Calculated properties

TiRhSi, (100)-oriented film, thickness of about 12 Å, with substitution of the outermost Ti by Nb
functional: DFT-PBEsol
net magnetic moment μ: 0.05 μB per atom

AgAl₇ [Fm3̄m], substitutional Sn on the Al site (SnAl) (next to 2 Ag and 10 Al), site fraction 1/28
functional: DFT-HSE06
near-Fermi-level density of states (DOS, window half-width ≈ 0.4 eV): 0.301 states/eV per atom